{"compound": "product complex (PC) for the ligand exchange WBr5(g) + SiH(CH3)3(g) → WHBr4(g) + SiBr(CH3)3(g)", "system": "doublet state", "method": "ωB97X-D3(BJ)", "relative entropy at 298 K and 1 bar (vs. separated reactants) [J/(mol K)]": -172.2, "Σq_Hirshfeld (atoms of reactant 1) [e]": -0.17, "sum of atomic spin populations over the first reactant": 1.01}
{"compound": "an intermediate of the gas-phase ligand exchange ReF6 + BCl3 → ReClF5 + BCl2F", "system": "doublet, with both the old and the new bonds", "method": "ωB97X-D3(BJ)", "relative entropy at 298 K and 1 bar (vs. separated reactants) [J/(mol K)]": -165.9, "Σq_Hirshfeld (atoms of reactant 1) [e]": 0.04, "sum of atomic spin populations over the first reactant": 0.99}
{"compound": "the product complex of the gas-phase protolysis Sb(N(CH3)2)3 + N2H4 → Sb(N(CH3)2)2(NH2NH) + HN(CH3)2", "system": "singlet", "method": "ωB97X-D3(BJ)", "relative entropy at 298 K and 1 bar (vs. separated reactants) [J/(mol K)]": -144.2, "Σq_Hirshfeld (atoms of reactant 1) [e]": 0.06}
{"compound": "the reactant complex of the gas-phase protolysis Al(CH3CH(CH3)O)(CH3)(NH2) + NH3 → Al(CH3CH(CH3)O)(NH2)2 + CH4", "system": "singlet", "method": "ωB97X-D3(BJ)", "relative entropy at 298 K and 1 bar (vs. separated reactants) [J/(mol K)]": -131.9, "Σq_Hirshfeld (atoms of reactant 1) [e]": -0.31}
{"compound": "reactant complex of the gas-phase protolysis Si(CH3)3(N(CH3)2) + CH3CH2OH → Si(CH3)2(N(CH3)2)(OCH2CH3) + CH4", "system": "spin multiplicity 1", "method": "ωB97X-D3(BJ)", "relative entropy at 298 K and 1 bar (vs. separated reactants) [J/(mol K)]": -159.6, "Σq_Hirshfeld (atoms of reactant 1) [e]": 0.08}
{"compound": "the product complex of the gas-phase abstraction Ru(cod)(CO)3 + O → Ru(cyclo[CH2CH2CHCHCH2CHCHCH])(CO)3 + OH", "system": "triplet; cod: 1,5-cyclooctadiene", "method": "ωB97X-D3(BJ)", "relative entropy at 298 K and 1 bar (vs. separated reactants) [J/(mol K)]": -91.3, "d(Ru–O) of the additional bond between the reactants [angstrom]": 2.03, "Mayer bond index of the additional Ru–O bond joining the two reactants": 0.79, "Σq_Hirshfeld (atoms of reactant 1) [e]": 0.44, "sum of atomic spin populations over the first reactant": 1.95}
{"compound": "product complex of the gas-phase protolysis Sc(Me-amd)Cp2 + CH3OH → Sc(CH3O)Cp2 + HMe-amd", "system": "singlet; HMe-amd: N,N'-dimethylacetamidine, Me-amd: N,N'-dimethylacetamidinate", "method": "ωB97X-D3(BJ)", "relative entropy at 298 K and 1 bar (vs. separated reactants) [J/(mol K)]": -184.0, "Σq_Hirshfeld (atoms of reactant 1) [e]": 0.16}
{"compound": "the reactant complex of the gas-phase protolysis MoCl4 + H2O2 → Mo(OOH)Cl3 + HCl", "system": "triplet", "method": "ωB97X-D3(BJ)", "relative entropy at 298 K and 1 bar (vs. separated reactants) [J/(mol K)]": -149.0, "Σq_Hirshfeld (atoms of reactant 1) [e]": -0.12, "sum of atomic spin populations over the first reactant": 1.97}
{"compound": "precursor complex in the gas-phase ligand metathesis of InF3 with BBr3 giving InBrF2 and BBr2F", "system": "spin multiplicity 1", "method": "ωB97X-D3(BJ)", "relative entropy at 298 K and 1 bar (vs. separated reactants) [J/(mol K)]": -141.1, "Σq_Hirshfeld (atoms of reactant 1) [e]": -0.34}
{"compound": "precursor complex in the gas-phase ligand metathesis of MoF5 with SiH2Cl2 giving MoHF4 and SiHCl2F", "system": "doublet state", "method": "ωB97X-D3(BJ)", "relative entropy at 298 K and 1 bar (vs. separated reactants) [J/(mol K)]": -157.9, "d(Mo–Cl) of the additional bond between the reactants [angstrom]": 2.65, "Mayer bond index of the additional Mo–Cl bond joining the two reactants": 0.43, "Σq_Hirshfeld (atoms of reactant 1) [e]": -0.17, "sum of atomic spin populations over the first reactant": 0.99}
{"compound": "InCl3·(CH3)2NNH2 adduct preceding gas-phase protolysis to In(CH3N(CH3)NH)Cl2 and HCl", "system": "spin multiplicity 1", "method": "ωB97X-D3(BJ)", "relative entropy at 298 K and 1 bar (vs. separated reactants) [J/(mol K)]": -173.6, "Σq_Hirshfeld (atoms of reactant 1) [e]": -0.31}
{"compound": "prereaction complex for gas-phase formation of W(CH3CH2O)Br4 and HBr from WBr5 and CH3CH2OH by protonolysis", "system": "doublet state", "method": "ωB97X-D3(BJ)", "relative entropy at 298 K and 1 bar (vs. separated reactants) [J/(mol K)]": -168.4, "Σq_Hirshfeld (atoms of reactant 1) [e]": -0.23, "sum of atomic spin populations over the first reactant": 1.00}
{"compound": "product complex of the gas-phase silylation Sc(Me-amd)Cp2 + SiH4 → Sc(SiH3)Cp2 + HMe-amd", "system": "singlet; HMe-amd: N,N'-dimethylacetamidine, Me-amd: N,N'-dimethylacetamidinate", "method": "ωB97X-D3(BJ)", "relative entropy at 298 K and 1 bar (vs. separated reactants) [J/(mol K)]": -164.3, "Σq_Hirshfeld (atoms of reactant 1) [e]": 0.21}
{"compound": "the reactant complex of the gas-phase protolysis WBr5 + CH3OH → W(CH3O)Br4 + HBr", "system": "doublet", "method": "ωB97X-D3(BJ)", "relative entropy at 298 K and 1 bar (vs. separated reactants) [J/(mol K)]": -161.3, "Σq_Hirshfeld (atoms of reactant 1) [e]": -0.21, "sum of atomic spin populations over the first reactant": 1.00}
{"compound": "the reactant complex of the gas-phase ligand exchange Si(CH3)(OCH3)3 + Al(CH3)3 → Si(CH3)2(OCH3)2 + Al(CH3O)(CH3)2", "system": "singlet", "method": "ωB97X-D3(BJ)", "relative entropy at 298 K and 1 bar (vs. separated reactants) [J/(mol K)]": -188.5, "Σq_Hirshfeld (atoms of reactant 1) [e]": 0.30}
{"compound": "an intermediate of the gas-phase reaction Ru(C2H5)Cp(CO)2 + C6H5OH → Ru(OC6H5)Cp(CO)2 + C2H6", "system": "singlet, whose only reacting bonds are the old Ru-C and the new H-C, off the path; second reactant: a molecular model of a phenolic hydroxyl; surface modeled: an oxidised carbon mask, or a resist", "method": "ωB97X-D3(BJ)", "relative entropy at 298 K and 1 bar (vs. separated reactants) [J/(mol K)]": -177.9, "d(Ru–H) of the additional bond between the reactants [angstrom]": 1.84, "Mayer bond index of the additional Ru–H bond joining the two reactants": 0.23, "Σq_Hirshfeld (atoms of reactant 1) [e]": 0.65}
{"compound": "product-side complex in the gas-phase protolytic ligand exchange Rh(CH2CHCH2)(CO)2 + CH3CH2OH → Rh(CH3CH2O)(CO)2 + CH3CHCH2", "system": "spin multiplicity 1", "method": "ωB97X-D3(BJ)", "relative entropy at 298 K and 1 bar (vs. separated reactants) [J/(mol K)]": -157.2, "Σq_Hirshfeld (atoms of reactant 1) [e]": 0.28}
{"compound": "prereaction complex for gas-phase formation of Ta(NH2)3Br2 and HBr from Ta(NH2)2Br3 and NH3 by protonolysis", "system": "spin multiplicity 1", "method": "ωB97X-D3(BJ)", "relative entropy at 298 K and 1 bar (vs. separated reactants) [J/(mol K)]": -147.9, "Σq_Hirshfeld (atoms of reactant 1) [e]": -0.24}
{"compound": "the reactant complex of the gas-phase ligand exchange In(C2H5)(CH3)2 + Zn(C2H5)2 → In(C2H5)2(CH3) + Zn(C2H5)(CH3)", "system": "singlet", "method": "ωB97X-D3(BJ)", "relative entropy at 298 K and 1 bar (vs. separated reactants) [J/(mol K)]": -194.9, "Σq_Hirshfeld (atoms of reactant 1) [e]": -0.08}
{"compound": "product complex of the gas-phase ligand exchange Mo((CH3)3CN)2(N(CH3)2)2 + AlH(CH3)2 → MoH((CH3)3CN)2(N(CH3)2) + Al(N(CH3)2)(CH3)2", "system": "spin multiplicity 1", "method": "ωB97X-D3(BJ)", "relative entropy at 298 K and 1 bar (vs. separated reactants) [J/(mol K)]": -244.5, "d(N–Al) of the additional bond between the reactants [angstrom]": 1.94, "Mayer bond index of the additional N–Al bond joining the two reactants": 0.56, "Σq_Hirshfeld (atoms of reactant 1) [e]": 0.15}
{"compound": "reactant complex of the gas-phase ligand exchange Rh(EtCp)(cod) + AlCl3 → Rh(cod)Cl + Al(EtCp)Cl2", "system": "singlet; cod: 1,5-cyclooctadiene", "method": "ωB97X-D3(BJ)", "relative entropy at 298 K and 1 bar (vs. separated reactants) [J/(mol K)]": -174.4, "Σq_Hirshfeld (atoms of reactant 1) [e]": 0.39}
{"compound": "the reactant complex of the gas-phase reaction Ru(dmbd)(CO)2 + Si(CH3)(OSiH3)3 → Ru(Si(OSiH3)3)(dmbd)(CH3)(CO)2", "system": "singlet; second reactant: a molecular model of a methyl; surface modeled: a low-k organosilicate; dmbd: 2,3-dimethylbutadiene", "method": "ωB97X-D3(BJ)", "relative entropy at 298 K and 1 bar (vs. separated reactants) [J/(mol K)]": -219.2, "d(Ru–Si) of the additional bond between the reactants [angstrom]": 2.40, "Mayer bond index of the additional Ru–Si bond joining the two reactants": 0.71, "d(Ru–H) of the additional bond between the reactants [angstrom]": 1.64, "Mayer bond index of the additional Ru–H bond joining the two reactants": 0.55, "Σq_Hirshfeld (atoms of reactant 1) [e]": 0.20}
{"compound": "product-side complex in the gas-phase protolytic ligand exchange RhCl(CO)2 + HBr → RhBr(CO)2 + HCl", "system": "spin multiplicity 1", "method": "ωB97X-D3(BJ)", "relative entropy at 298 K and 1 bar (vs. separated reactants) [J/(mol K)]": -143.5, "Σq_Hirshfeld (atoms of reactant 1) [e]": 0.17}
{"compound": "product complex of the gas-phase ligand exchange Mo(CH2CHCH2)Cp(CO)2 + GeH4 → MoHCp(CO)2 + GeH3CH2CHCH2", "system": "spin multiplicity 1", "method": "ωB97X-D3(BJ)", "relative entropy at 298 K and 1 bar (vs. separated reactants) [J/(mol K)]": -146.1, "d(C–H) of the additional bond between the reactants [angstrom]": 1.38, "Mayer bond index of the additional C–H bond joining the two reactants": 0.41, "Σq_Hirshfeld (atoms of reactant 1) [e]": -0.08}
{"compound": "reactant complex of the gas-phase abstraction Rh(EtCp)(chd) + OH → Rh(cyclo[CH2CHCHCHCHCH])(EtCp) + H2O", "system": "doublet; chd: 1,3-cyclohexadiene", "method": "ωB97X-D3(BJ)", "relative entropy at 298 K and 1 bar (vs. separated reactants) [J/(mol K)]": -128.6, "d(Rh–O) of the additional bond between the reactants [angstrom]": 1.94, "Mayer bond index of the additional Rh–O bond joining the two reactants": 0.84, "Σq_Hirshfeld (atoms of reactant 1) [e]": 0.27, "sum of atomic spin populations over the first reactant": 0.86}
{"compound": "the reactant complex of the gas-phase protolysis RuCl4 + (CH3)3CNH2 → Ru((CH3)3CNH)Cl3 + HCl", "system": "singlet", "method": "ωB97X-D3(BJ)", "remark": "a ground state's spin is unsure; spin-contaminated", "relative entropy at 298 K and 1 bar (vs. separated reactants) [J/(mol K)]": -170.9}
{"compound": "product-side complex on the gas-phase silylation pathway from RuF5 + Si2Cl6 to Ru(SiCl3)F4 + SiCl3F", "system": "quartet spin state", "method": "ωB97X-D3(BJ)", "relative entropy at 298 K and 1 bar (vs. separated reactants) [J/(mol K)]": -148.7, "Σq_Hirshfeld (atoms of reactant 1) [e]": -0.39, "sum of atomic spin populations over the first reactant": 3.05}
{"compound": "precursor complex in the gas-phase ligand metathesis of RhH2Cl with SiH4 giving RhH3 and SiH3Cl", "system": "spin multiplicity 1", "method": "ωB97X-D3(BJ)", "relative entropy at 298 K and 1 bar (vs. separated reactants) [J/(mol K)]": -128.7, "d(Rh–Si) of the additional bond between the reactants [angstrom]": 2.37, "Mayer bond index of the additional Rh–Si bond joining the two reactants": 0.71, "Σq_Hirshfeld (atoms of reactant 1) [e]": -0.03}
{"compound": "pre-reactive complex in the gas-phase insertion reaction of SiH(CH3)3 with GeH2 to give CH3Si(CH3)2GeH3", "system": "spin multiplicity 1", "method": "ωB97X-D3(BJ)", "relative entropy at 298 K and 1 bar (vs. separated reactants) [J/(mol K)]": -130.1, "Σq_Hirshfeld (atoms of reactant 1) [e]": 0.16}
{"compound": "product-side complex in the gas-phase protolytic ligand exchange TaH3Br2 + H2 → TaH4Br + HBr", "system": "spin multiplicity 1", "method": "ωB97X-D3(BJ)", "relative entropy at 298 K and 1 bar (vs. separated reactants) [J/(mol K)]": -103.3, "Σq_Hirshfeld (atoms of reactant 1) [e]": 0.01}
{"compound": "prereaction complex for gas-phase formation of Al(NH2)3 and HF from Al(NH2)2F and NH3 by protonolysis", "system": "spin multiplicity 1", "method": "ωB97X-D3(BJ)", "relative entropy at 298 K and 1 bar (vs. separated reactants) [J/(mol K)]": -120.7, "Σq_Hirshfeld (atoms of reactant 1) [e]": -0.31}
{"compound": "reactant complex (RC) of the oxidative addition CoCl2(g) + HI(g) → CoHCl2I(g)", "system": "quartet spin state", "method": "ωB97X-D3(BJ)", "relative entropy at 298 K and 1 bar (vs. separated reactants) [J/(mol K)]": -102.5, "Σq_Hirshfeld (atoms of reactant 1) [e]": -0.27, "sum of atomic spin populations over the first reactant": 2.92}